{"compound": "GaMgAgSe3", "space_group": "Cm", "system": "small electron polaron", "method": "r²SCAN+rVV10", "remark": "no self-trapped carrier was found", "self-trapping energy [eV]": 0.00}
{"compound": "BiCa2F", "space_group": "P21/c", "system": "small electron polaron", "method": "r²SCAN+rVV10", "remark": "no self-trapped carrier was found", "self-trapping energy [eV]": 0.00}
{"compound": "Ta2Li8O9", "space_group": "P-1", "system": "small hole polaron", "method": "r2SCAN", "self-trapping energy [eV]": 0.93, "E_t − E_v [eV]": 2.57, "distortion energy E_dist [eV]": 1.64}
{"compound": "MoO3", "space_group": "P63/m", "system": "small hole polaron", "method": "r2SCAN", "self-trapping energy [eV]": 0.67, "E_t − E_v [eV]": 1.80, "distortion energy E_dist [eV]": 1.13}
{"compound": "SnBiSbO6", "space_group": "P-31c", "system": "small hole polaron", "method": "r2SCAN", "remark": "no self-trapped carrier was found", "self-trapping energy [eV]": 0.00}
{"compound": "Ni3Ta2S8", "space_group": "Pbam", "system": "small hole polaron", "method": "r2SCAN", "remark": "no self-trapped carrier was found", "self-trapping energy [eV]": 0.00}
{"compound": "Ti3ZrPb4O12", "space_group": "I4mm", "system": "small hole polaron", "method": "r2SCAN", "remark": "no self-trapped carrier was found", "self-trapping energy [eV]": 0.00}
{"compound": "orthorhombic LaScO3", "space_group": "Pnma", "system": "self-trapped hole", "method": "r2SCAN", "self-trapping energy [eV]": 0.35, "E_t − E_v [eV]": 1.16, "distortion energy E_dist [eV]": 0.81, "hopping activation energy E_a [eV]": 0.17}
{"compound": "Cu3Tb3Sb4", "space_group": "I-43d", "system": "small hole polaron", "method": "r2SCAN", "remark": "no self-trapped carrier was found", "self-trapping energy [eV]": 0.00}
{"compound": "HfS2", "space_group": "R-3m", "system": "self-trapped hole", "method": "r²SCAN+rVV10", "remark": "no self-trapped carrier was found", "self-trapping energy [eV]": 0.00}
{"compound": "antifluorite Na2Se", "space_group": "Fm-3m", "system": "self-trapped hole", "method": "r²SCAN+rVV10", "self-trapping energy [eV]": 0.22, "E_t − E_v [eV]": 0.65, "distortion energy E_dist [eV]": 0.43, "hopping activation energy E_a [eV]": 0.05}
{"compound": "Al2CuAgO4", "space_group": "P-6m2", "system": "small electron polaron", "method": "r2SCAN", "remark": "no self-trapped carrier was found", "self-trapping energy [eV]": 0.00}
{"compound": "Mo4BiCs5O16", "space_group": "C2/c", "system": "small electron polaron", "method": "r2SCAN", "self-trapping energy [eV]": 0.87, "E_c − E_t [eV]": 2.62, "distortion energy E_dist [eV]": 1.75}
{"compound": "SnInNaS4", "space_group": "I-4", "system": "small electron polaron", "method": "r²SCAN+rVV10", "self-trapping energy [eV]": 0.12, "E_c − E_t [eV]": 0.96, "distortion energy E_dist [eV]": 0.84, "hopping activation energy E_a [eV]": 0.12}
{"compound": "ordered Mg0.5Zn0.5Te", "space_group": "I-42d", "system": "small hole polaron", "method": "r²SCAN+rVV10", "remark": "no self-trapped carrier was found", "self-trapping energy [eV]": 0.00}
{"compound": "Al2Se3", "space_group": "Cc", "system": "small electron polaron", "method": "r2SCAN", "remark": "no self-trapped carrier was found", "self-trapping energy [eV]": 0.00}